## O4SiSn in P21
PBE+D3(BJ) results
remark: doubtful: it includes the strain energy of another functional's geometry
formation energy: -2.05 eV per atom

## Tl2VCS in P-6m2
SevenNet-l3i5 (machine-learned potential) results
lowest optical phonon at the zone centre (negative if imaginary): 39.47 cm⁻¹

## GeO6Si2 in C2, Ga replacing Si, 1 out of 8
RPBE results
remark: doubtful: it includes the strain energy of another functional's geometry
substitution energy: 5.42 eV

## Al3InN6Sc2 in P31m, C replacing N (next to 3 Al and 1 In), 1 out of 18
GGA-PBEsol results
substitution energy: 4.20 eV